Task: estimate the r2SCAN result for glassy bismuth titanium aluminum tellurium oxide (Te/(Bi+Ti+Al+Te) = 0.31, Ti/(Bi+Ti+Al+Te) = 0.24, Al/(Bi+Ti+Al+Te) = 0.1) (remark: a learned potential made the glass).
Answer: low-frequency dielectric constant 23.072

Task: estimate the r2SCAN result for glassy As–Te (14 at.% As and 86 at.% Te).
Answer: low-frequency dielectric constant 26.241

Task: estimate the r2SCAN result for amorphous As6Se87Te7 (remark: a learned potential made the glass).
Answer: low-frequency dielectric constant 9.037

Task: estimate the r2SCAN result for glassy As–Te (35 at.% As and 65 at.% Te).
Answer: low-frequency dielectric constant 21.300

Q: What does r2SCAN give for glassy Ga–Se (9 at.% Ga and 91 at.% Se)?
A: The low-frequency dielectric constant is 9.471.

Task: estimate the r2SCAN result for amorphous As7Sb7Te86.
Answer: low-frequency dielectric constant 34.740

Task: estimate the r2SCAN result for glassy Ga–Te–Se (8 at.% Ga, 71 at.% Te and 21 at.% Se).
Answer: low-frequency dielectric constant 25.358

Q: What does r2SCAN give for glassy Ga–S (26 at.% Ga and 74 at.% S)?
A: The low-frequency dielectric constant is 7.563.